First-principles data

[rev-vdW-DF2 on r2SCAN+rVV10 geometries] Si32C16O48H32 model of organosilicate glass (SiCOH) in which one bridge in four is CH2, one Ne atom (remark: not checked against measurements; the glass is a bond-switching model): median of E_TS − E_gas for permeation over 5 cells (TS: highest point of the easiest path through the glass, gas: free-gas reference state) = 0.33 eV, migration barrier from the lowest-energy site to the highest saddle point on the most favorable path through the glass, median across 5 simulation cells = 0.41 eV
[r2SCAN+rVV10] fluorine-doped silicate glass (SiOF) with 7 at% F (Si36F8O68 supercell), one H2O molecule, one amorphous cell, at its Si11O11 ring bottleneck, nearest atom 1.96 Å from the center in the gas-free matrix, minimum penetrant–matrix distance H–O 2.30 Å (remark: not checked against measurements; the glass is a bond-switching model): gas permeation barrier, taken as the maximum insertion energy along the easiest path through the glass with respect to the free gas = -0.09 eV, migration barrier from the lowest-energy site to the highest saddle point on the most favorable path through the glass = 0.42 eV, zero-point vibrational energy correction to the permeation barrier height = 0.09 eV
[r2SCAN on r2SCAN+rVV10 geometries] methyl-terminated OSG (SiCOH) with Me/Si ≈ 0.33 (Si30C10O55H30 cell), one Kr atom (remark: not checked against measurements; the glass is a bond-switching model): median of E_TS − E_gas for permeation over 5 cells (TS: highest point of the easiest path through the glass, gas: free-gas reference state) = 0.90 eV, migration barrier from the lowest-energy site to the highest saddle point on the most favorable path through the glass, median across 5 simulation cells = 1.00 eV
[r2SCAN+rVV10] a-SiO2 with a low mass density, one Cl2 molecule (remark: not checked against measurements; the glass is a bond-switching model): median of E_TS − E_gas for permeation over 5 cells (TS: highest point of the easiest path through the glass, gas: free-gas reference state) = -0.10 eV, permeation activation energy E_P including zero-point energy (highest point of the easiest path across the glass, gas-phase reference, 5-cell median) = -0.07 eV, migration barrier from the lowest-energy site to the highest saddle point on the most favorable path through the glass, median across 5 simulation cells = 0.41 eV, ZPE-corrected diffusion barrier (highest point on the lowest-barrier path through the glass, relative to the most stable site, median of 5 cells) = 0.42 eV
[rev-vdW-DF2 on r2SCAN+rVV10 geometries] C96H54 model of a-C:H at 36 at% H, one Ar atom, passing through the 21-membered carbon ring at one cell's bottleneck, centered 1.32 Å from the nearest atom of the glass before gas insertion, closest approach Ar to H 2.17 Å (remark: not checked against measurements; the glass is a bond-switching model): gas permeation barrier, taken as the maximum insertion energy along the easiest path through the glass with respect to the free gas = 1.79 eV, migration barrier from the lowest-energy site to the highest saddle point on the most favorable path through the glass = 2.10 eV
[r2SCAN+rVV10] SiBCN glass (H atomic fraction 8%, model stoichiometry Si28B24N54C8H10), one H2O molecule, at the limiting aperture of a single model cell, centered 1.7 Å from the closest atom of the undeformed glass, with a nearest contact of 1.63 Å from diffusant O to network B (remark: not checked against measurements; the glass is a bond-switching model; for the intact gas, which may also react with the glass; the gas only turns or shifts at the saddle): gas permeation barrier, taken as the maximum insertion energy along the easiest path through the glass with respect to the free gas = 0.18 eV, migration barrier from the lowest-energy site to the highest saddle point on the most favorable path through the glass = 1.44 eV, zero-point vibrational energy correction to the permeation barrier height = 0.13 eV
[r2SCAN+rVV10] borophosphosilicate glass with three B and two P to 14 Si (modelled as Si28B6P4O75), one Xe atom, at one cell's bottleneck, in a ring of 7 Si, 1 B and 8 O atoms, centred 1.62 Å from the nearest atom of the undisturbed glass, closest contact Xe to B 2.68 Å (remark: not checked against measurements; the glass is a bond-switching model): gas permeation barrier, taken as the maximum insertion energy along the easiest path through the glass with respect to the free gas = 2.95 eV, migration barrier from the lowest-energy site to the highest saddle point on the most favorable path through the glass = 3.21 eV, zero-point vibrational energy correction to the permeation barrier height = 0.02 eV
[PBE0-D3(BJ) on r2SCAN+rVV10 geometries] amorphous SiOC (9 at.% C, no H, modeled as Si42C10O64), one Ne atom, one amorphous cell, at its Si7O7 ring bottleneck, nearest atom 2.28 Å from the center in the gas-free matrix, minimum penetrant–matrix distance Ne–O 2.43 Å (remark: not checked against measurements; the glass is a bond-switching model): gas permeation barrier, taken as the maximum insertion energy along the easiest path through the glass with respect to the free gas = 0.32 eV, migration barrier from the lowest-energy site to the highest saddle point on the most favorable path through the glass = 0.39 eV
[r2SCAN+rVV10] HfO2 (amorphous), one He atom, bottleneck in one glass cell, ring composition 4 Hf + 4 O, center-to-nearest-atom distance 1.2 Å in the unperturbed host, shortest contact r(He···Hf) = 2.06 Å (remark: not checked against measurements; a learned potential made the glass; bonds of the glass change): gas permeation barrier, taken as the maximum insertion energy along the easiest path through the glass with respect to the free gas = 1.97 eV, migration barrier from the lowest-energy site to the highest saddle point on the most favorable path through the glass = 1.78 eV, zero-point vibrational energy correction to the permeation barrier height = 0.08 eV
[rev-vdW-DF2 on r2SCAN+rVV10 geometries] organosilicate glass (SiCOH) with two methyl groups to three Si (modelled as Si27C18O45H54), one Ne atom, at one cell's bottleneck, centred 2.07 Å from the nearest atom of the undisturbed glass, closest contact Ne to H 2.48 Å (remark: not checked against measurements; the glass is a bond-switching model): gas permeation barrier, taken as the maximum insertion energy along the easiest path through the glass with respect to the free gas = 0.07 eV, migration barrier from the lowest-energy site to the highest saddle point on the most favorable path through the glass = 0.11 eV
[rev-vdW-DF2 on r2SCAN+rVV10 geometries] amorphous Si3N4, one Ar atom, at one cell's bottleneck, in a ring of 5 Si and 5 N atoms, centred 2.03 Å from the nearest atom of the undisturbed glass, closest contact Ar to Si 2.40 Å (remark: not checked against measurements; a learned potential made the glass; bonds of the glass change): gas permeation barrier, taken as the maximum insertion energy along the easiest path through the glass with respect to the free gas = 6.50 eV, migration barrier from the lowest-energy site to the highest saddle point on the most favorable path through the glass = 5.51 eV
[r2SCAN on r2SCAN+rVV10 geometries] hydrogenated amorphous silicon nitride (SiN:H) with 20% H (modelled as Si44N62H26), one triplet O2 molecule, at one cell's bottleneck, in a ring of 7 Si and 7 N atoms, centred 1.92 Å from the nearest atom of the undisturbed glass, closest contact O to H 2.18 Å (remark: not checked against measurements; the glass is a bond-switching model; the search can miss sites where the gas takes an electron or reacts; for the intact gas, which may also react with the glass; the gas is partly an ion, which semilocal DFT favours): gas permeation barrier, taken as the maximum insertion energy along the easiest path through the glass with respect to the free gas = 2.48 eV, migration barrier from the lowest-energy site to the highest saddle point on the most favorable path through the glass = 2.07 eV